Cd1 Cu1 Te3 Zn1 (No. 12), (001) slab
functional: r2SCAN+rVV10
surface energy: 0.31 J/m2

Sc2Hf3Pt3Cu2Sn5 (C2), (31-1) surface
functional: r2SCAN
surface energy: 1.65 J/m2

N18 Na3 Ti14 (No. 162), (2-1-14) slab
functional: r2SCAN
surface energy: 1.20 J/m2

Ge3 O8 Pt1 (No. 15), (44-1) slab
functional: r2SCAN
surface energy: 1.45 J/m2

SnGeSe2 (Pmc21), (001) surface
functional: r2SCAN+rVV10
surface energy: 0.29 J/m2

Mn2P (Pnma), (210) surface
functional: r2SCAN
surface energy: 1.57 J/m2

B2 Fe5 Si1 (No. 140), (105) slab
functional: r2SCAN
surface energy: 2.53 J/m2

Ag8 Al6 F32 In1 Tc1 (No. 2), (001) slab
functional: r2SCAN
surface energy: 0.38 J/m2